* clean TiN(100), surface Ti atom (bonded to 5 N, and to N of the adsorbate; 0.2 Å above the adsorbate-free surface's top heavy atom) beside the adsorbed product of the step SiH3(NiPr2) → SiH3* + NiPr2*, coverage 0.86 per nm²: RPBE ΔSCF on r2SCAN+rVV10 geometries (remark: its lab check passed, but had no case like this; its calibration, in a metal, may not carry over; the product may have lower forms) Ti 2p3/2 core-level binding energy relative to EF (calibrated against one experimental peak) 455.25 eV